Computed values

α-quartz SiO$_2$(0001) with a geminal silanol density of 9.7 nm⁻², C atom (in CF2; bonded to 2 F, and to O and Si of the surface) of reacted CF2 (turned into CHF2O (with OH from the slab, on Si)), coverage 0.70 per nm² by PBEsol ΔSCF on r2SCAN+rVV10 geometries (remark: not checked against measurements; other products may be lower) → carbon 1s core-electron binding energy shift (ΔCEBE) from C bonded to 2 F in gaseous CF$_2$ -2.25 eV
pristine α-Al$_2$O$_3$(0001), C atom (in C2H5Al; bonded to 3 H and C) of reacted AlEt3 (split into C2H5Al (on O) and 2 × C2H5 (on Al)), coverage 0.73 per nm² by HSE06 ΔSCF on r2SCAN+rVV10 geometries (remark: not checked against measurements; other products may be lower) → ΔE$_B$(C 1s) relative to C bound to 3 H and C in the free Al(C2H5)3 molecule -1.47 eV
aminated monoclinic HfO$_2$(001) (bridging NH$_2$: 3.8 nm⁻², bridging OH: 3.8 nm⁻²), C atom (bonded to 2 C and N) of intact adsorbed aniline, coverage 0.95 per nm² by r2SCAN ΔSCF on r2SCAN+rVV10 geometries (remark: not checked against measurements; the surface is metastable, as it has a lower form) → binding-energy shift ΔE$_b$ of the C 1s photoemission peak from that of C bound to N and 2 C in gaseous benzenamine -0.70 eV, initial-state part of the C 1s shift (relative to C bonded to N and 2 C in gaseous aniline) 0.45 eV, final-state (screening) part of the C 1s shift (relative to C bonded to N and 2 C in gaseous aniline) -1.15 eV
bare Cu(111), C atom (bonded to 2 H and 2 C) of intact adsorbed Si(nPr)(OMe)3, coverage 0.67 per nm² by PBEsol ΔSCF on r2SCAN+rVV10 geometries (remark: not checked against measurements) → core-level C 1s binding-energy shift (relative to C bonded to 2 H and 2 C in gaseous Si(nPr)(OMe)3, after adding the adsorbate-free surface's work function) -0.83 eV
O(2×2)/Ru(0001) surface with hcp-site O at 1/4 ML coverage, C atom (bonded to 2 H and O, and to Ru of the surface) of intact adsorbed HCHO, coverage 0.99 per nm² by r2SCAN ΔSCF on r2SCAN+rVV10 geometries (remark: not checked against measurements) → shift in C 1s binding energy from that of C bonded to 2 H and O in HCHO vapor, after adding the surface's pre-adsorption work function -5.45 eV, initial-state part of the C 1s shift (relative to C bonded to 2 H and O in gaseous HCHO, after adding the adsorbate-free surface's work function) -0.87 eV, final-state (screening) part of the C 1s shift (relative to C bonded to 2 H and O in gaseous HCHO, after adding the adsorbate-free surface's work function) -4.58 eV
clean Mo(110) surface, C atom (bonded to H and 2 C, and to 2 Mo of the surface) of intact adsorbed PhSH, coverage 0.89 per nm² by r2SCAN ΔSCF on r2SCAN+rVV10 geometries (remark: not checked against measurements; at best metastable, as a reacted form is lower) → core-level C 1s binding-energy shift (relative to C bonded to H and 2 C in gaseous PhSH, 1.39 and 1.40 Å from its heavy neighbours, after adding the adsorbate-free surface's work function) -0.99 eV, initial-state part of the C 1s shift (relative to C bonded to H and 2 C in gaseous PhSH, 1.39 and 1.40 Å from its heavy neighbours, after adding the adsorbate-free surface's work function) 1.86 eV, final-state (screening) part of the C 1s shift (relative to C bonded to H and 2 C in gaseous PhSH, 1.39 and 1.40 Å from its heavy neighbours, after adding the adsorbate-free surface's work function) -2.85 eV
(2×2)-O_fcc/Ir(111) at θ_O = 0.25, C atom (bonded to 3 H and In; one of 3 alike) of intact adsorbed InMe3, coverage 0.98 per nm² by RPBE ΔSCF on r2SCAN+rVV10 geometries (remark: not checked against measurements; at best metastable, as a reacted form is lower) → C 1s core-level shift relative to C bonded to 3 H and In in gas-phase InMe3, with the work function of the adsorbate-free surface added -1.83 eV
F-covered Si(100)-p(2×1) with all dimers doubly occupied (one F per dimer Si), C atom (bonded to 3 H and N; one of 2 alike) of intact adsorbed SiMe3(NMe2), coverage 0.85 per nm² by r2SCAN ΔSCF on r2SCAN+rVV10 geometries (remark: not checked against measurements) → C 1s BE shift referenced to C attached to 3 H and one N in TMSDMA vapor 0.92 eV, initial-state contribution to ΔE$_B$(C 1s), referenced to the C site with one N and 3 H neighbors in (CH3)3SiN(CH3)2(g) 2.57 eV, screening part of the carbon 1s core-level shift measured from C with 3 H and one N as bonded neighbours in SiMe3(NMe2) vapour -1.65 eV
β-Si3N4(0001) with 6.0 NH2 and 6.0 NH per nm², C atom (in C6H15O3Si; bonded to 2 H, O and C; one of 3 alike) of the adsorbed product of the step N-H* + Si(OEt)4 → N-Si(OEt)3* + EtOH, coverage 0.67 per nm² by PBEsol ΔSCF on r2SCAN+rVV10 geometries (remark: not checked against measurements; the product may have lower forms) → core-level C 1s binding-energy shift (relative to C bonded to 2 H, O and C in gaseous Si(OEt)4) -1.12 eV
O-terminated TiN(111) (1 ML of O on the sites of the next N layer, with H on one third of the O atoms), C atom (bonded to 3 H and Ga; one of 3 alike) of intact adsorbed GaMe3, coverage 1.08 per nm² by RPBE ΔSCF on r2SCAN+rVV10 geometries (remark: not checked against measurements; an idealized termination; the hole is probably overscreened in this small cell) → C 1s binding energy shift with respect to C bound to 3 H and one Ga in gaseous trimethylgallium after addition of the adsorbate-free substrate's work function -2.09 eV
hydroxylated hexagonal La$_2$O$_3$(0001) with a surface OH concentration of 10.0 × 10¹⁴ cm⁻², C atom (in C2H5S; bonded to 3 H and C) of the adsorbed product of the step OH* + EtSH → SEt* + H2O, coverage 0.83 per nm² by HSE06 ΔSCF on r2SCAN+rVV10 geometries (remark: not checked against measurements; one of several forms of this termination; the surface is metastable, as it has a lower form; the product may have lower forms; a little less sure, as it converged slowly) → C 1s binding energy shift relative to C bonded to 3 H and C in gas-phase ethanethiol -1.62 eV
4H-carborundum (space group P6$_3$mc), complex of substitutional P on the C site and a C-site vacancy, 4H polytype, charge +1, on the C site with 4 Si at 1.89 Å and the C site with 4 Si at 1.88 to 1.90 Å, atom: C with 4 Si at 1.89 to 1.96 Å, 3.0 Å from the defect by r2SCAN ΔSCF (remark: such values missed their lab check) → C 1s XPS chemical shift vs. the equivalent site in the defect-free crystal 0.62 eV, C 1s binding energy minus its site-averaged value in the defect-free lattice 0.65 eV, initial-state component of the carbon 1s XPS chemical shift, referenced to the same crystallographic site in the defect-free host 0.82 eV, final-state term of the C 1s CLS (referenced to the equivalent site in the defect-free bulk) -0.20 eV